At the HSE06 level, hexagonal Ag2Sr2PSb (P-6m2, no. 187) (+3% biaxial strain in the (10-10) plane) shows an energy relative to the unstrained cell of 12.73 meV/atom and a mean in-plane stress, positive in tension of 2.452 GPa.

According to PBEsol, tetragonal Ni3Pt4Cr (I4/mmm, no. 139) (-3.6% uniaxial strain along [001]) has an energy relative to the unstrained cell of 10.51 meV/atom and a uniaxial stress, positive in tension of -6.686 GPa.

At the GFN1-xTB (tight binding) level, cubic Rh (Fm-3m, no. 225) (-1% biaxial strain in the (110) plane) shows an energy relative to the unstrained cell of 2.424 meV/atom and a mean in-plane stress, positive in tension of -3.199 GPa.

At the CHGNet 0.3.0 (machine-learned potential) level, orthorhombic Ag2Ca (Imma, no. 74) (+2% biaxial strain in the (001) plane) shows an energy relative to the unstrained cell of 1.512 meV/atom and a mean in-plane stress, positive in tension of 0.484 GPa.

At the rev-vdW-DF2 level, ZrMo2O8 (P-3m1) (-2% uniaxial strain along [11-20]) shows an energy relative to the unstrained cell of 1.160 meV/atom and a uniaxial stress, positive in tension of -1.148 GPa.

At the EAM (force field) level, rhombohedral AgPd4 (R-3m, no. 166) (-1% uniaxial strain along [11-20]) shows an energy relative to the unstrained cell of 0.657 meV/atom and a uniaxial stress, positive in tension of -1.431 GPa.

According to rev-vdW-DF2, W2MoS2Se2Te2 (P3m1) (+3% biaxial strain in the (0001) plane) has an energy relative to the unstrained cell of 24.04 meV/atom and a mean in-plane stress, positive in tension of 5.631 GPa.

According to PET-OMat-S (machine-learned potential), monoclinic Al7Co2Nb2Ta (Cm, no. 8) (+1.5% uniaxial strain along [010]) has an energy relative to the unstrained cell of 2.505 meV/atom and a uniaxial stress, positive in tension of 3.492 GPa.

According to MACE-MPA-0 (machine-learned potential), trigonal Sn9Si7 (P3m1, no. 156) (+1.5% biaxial strain in the (0001) plane, other dimensions held) has an energy relative to the unstrained cell of 4.717 meV/atom and a mean in-plane stress, positive in tension of 1.703 GPa.

According to PBEsol, rhombohedral Ga2Cd2O5 (R3m, no. 160) (+5.4% shear strain between [0001] and [11-20]) has an energy relative to the unstrained cell of 2.500 meV/atom and a shear stress of 1.180 GPa.

According to PBEsol, tetragonal InCs2Cl5 (P4/mmm, no. 123) (+1% uniaxial strain along [100], other dimensions held) has an energy relative to the unstrained cell of 0.208 meV/atom and a uniaxial stress, positive in tension of 0.188 GPa.

According to rigid-ion Morse (force field), monoclinic Al4CaBaO8 (Pm, no. 6) (-1.5% biaxial strain in the (100) plane) has an energy relative to the unstrained cell of 4.124 meV/atom and a mean in-plane stress, positive in tension of -4.093 GPa.

According to PET-OMAD-S (machine-learned potential), β-SnS (+2% biaxial strain in the (001) plane) has an energy relative to the unstrained cell of 3.541 meV/atom and a mean in-plane stress, positive in tension of 1.188 GPa.

According to MACE-MPA-0 (machine-learned potential), 2H-CuScO2 (+1.5% shear strain between [11-20] and [1-100]) has an energy relative to the unstrained cell of 0.636 meV/atom and a shear stress of 1.038 GPa.

According to PBEsol, trigonal Al2InScN4 (P3m1, no. 156) (-1% uniaxial strain along [0001]) has an energy relative to the unstrained cell of 0.915 meV/atom and a uniaxial stress, positive in tension of -1.992 GPa.

At the SevenNet-l3i5 (machine-learned potential) level, MgPb3Sn2Se6 (P3m1) (+2% uniaxial strain along [11-20]) shows an energy relative to the unstrained cell of 1.476 meV/atom and a uniaxial stress, positive in tension of 0.852 GPa.

At the PBEsol level, tetragonal InCs2F5 (P4/mmm, no. 123) (+0.75% biaxial strain in the (001) plane) shows an energy relative to the unstrained cell of 0.200 meV/atom and a mean in-plane stress, positive in tension of 0.235 GPa.

At the OFR2 level, tetragonal IrTi (-2.4% uniaxial strain along [001]) (remark: doubtful) shows an energy relative to the unstrained cell of 6.497 meV/atom.

According to PBEsol, h-WO3 (P6/mmm, no. 191) (-1% biaxial strain in the (11-20) plane) has an energy relative to the unstrained cell of 5.217 meV/atom and a mean in-plane stress, positive in tension of -5.261 GPa.

At the CHGNet 0.3.0 (machine-learned potential) level, orthorhombic HfGe2 (Cmcm, no. 63) (+2% uniaxial strain along [001]) shows an energy relative to the unstrained cell of 1.365 meV/atom and a uniaxial stress, positive in tension of 1.003 GPa.

At the PET-OMat-S+D3(BJ) (machine-learned potential) level, K2CeAg2S4 (C2/m) (-3% uniaxial strain along [001]) shows an energy relative to the unstrained cell of 3.493 meV/atom and a uniaxial stress, positive in tension of -1.619 GPa.

According to PET-OMAD-S (machine-learned potential), monoclinic Co2Pt2GeSi3 (Pm, no. 6) (+5.4% shear strain between [001] and [010]) has an energy relative to the unstrained cell of 13.14 meV/atom and a shear stress of 5.850 GPa.

At the PBEsol level, orthorhombic BiIn2S4 (Imma, no. 74) (+3% uniaxial strain along [010]) shows an energy relative to the unstrained cell of 2.054 meV/atom and a uniaxial stress, positive in tension of 0.750 GPa.

According to PBEsol, tetragonal SrSnO3 (I4/mcm) (-1.5% biaxial strain in the (001) plane) has an energy relative to the unstrained cell of 5.570 meV/atom and a mean in-plane stress, positive in tension of -4.307 GPa.

At the MACE-MPA-0 (machine-learned potential) level, trigonal VSiC2 (P3m1, no. 156) (+1% uniaxial strain along [11-20]) shows an energy relative to the unstrained cell of 0.795 meV/atom and a uniaxial stress, positive in tension of 2.314 GPa.

At the PBEsol level, InBPSb (P3m1) (-3.6% uniaxial strain along [1-100]) shows an energy relative to the unstrained cell of 11.27 meV/atom and a uniaxial stress, positive in tension of -4.532 GPa.

At the revTPSS level, cubic SnMg6SiNF (F-43m, no. 216) (-2.4% uniaxial strain along [111], other dimensions held) shows an energy relative to the unstrained cell of 4.696 meV/atom and a uniaxial stress, positive in tension of -3.352 GPa.

At the PET-OMat-S (machine-learned potential) level, cubic TiYF6 (Fm-3m, no. 225) (+0.5% biaxial strain in the (110) plane) shows an energy relative to the unstrained cell of 0.362 meV/atom and a mean in-plane stress, positive in tension of 0.640 GPa.

According to GFN1-xTB (tight binding), Cu6Sn (R-3m) (+2.25% biaxial strain in the (10-10) plane) has an energy relative to the unstrained cell of 3.023 meV/atom and a mean in-plane stress, positive in tension of 1.565 GPa.

According to CHGNet 0.3.0 (machine-learned potential), tetragonal ZnHg2MgTe4 (P-4m2, no. 115) (+1% uniaxial strain along [001], other dimensions held) has an energy relative to the unstrained cell of 0.475 meV/atom and a uniaxial stress, positive in tension of 0.418 GPa.

According to LDA, HfSSe (P63mc) (+1.5% uniaxial strain along [1-100], other dimensions held) has an energy relative to the unstrained cell of 1.837 meV/atom and a uniaxial stress, positive in tension of 1.998 GPa.

According to PBEsol, hexagonal Sr3Sb2P (P-62m, no. 189) (+3.6% shear strain between [1-100] and [11-20]) has an energy relative to the unstrained cell of 2.242 meV/atom and a shear stress of 0.614 GPa.